First-principles data

Ag1 Al1 La1 Sr1 [F-43m], on the lattice of SrLaAgSn by AM05 → near-Fermi-level density of states (DOS, window half-width ≈ 0.2 eV) 0.809 states/eV per atom, mean Fermi speed 3.650 10⁵ m/s
Ag1 Au1 Pt1 Ti1 [I-4m2] by EAM (force field) → Voigt–Reuss–Hill shear modulus 32.09 GPa, Young's modulus E in the Hill approximation 89.74 GPa, elastic stiffness constant C11 170.6 GPa, elastic stiffness constant C12 135.3 GPa, elastic stiffness constant C13 136.5 GPa, elastic stiffness constant C33 167.4 GPa